DFT results

According to PBEsol, Cd₃ZnBe₄Se₈ (space group P1) has a relative permittivity ε_r (electronic contribution, averaged over directions) of 6.857 and a polarization-averaged long-wavelength refractive index of 2.619. At the PBEsol level, Cs5RbAu4I2 (space group C2/m) shows a relative permittivity ε_r (electronic contribution, averaged over directions) of 3.546 and a polarization-averaged long-wavelength refractive index of 1.883.